* Sn3SiGe4 [P-43m]: MACE-MPA-0 (machine-learned potential) energy of mixing from SiGe and SnGe in the F-43m structure 39.08 meV/atom
* SnSiGe2 [P-4m2]: SCAN energy of mixing from SiGe and SnGe in the F-43m structure 49.19 meV/atom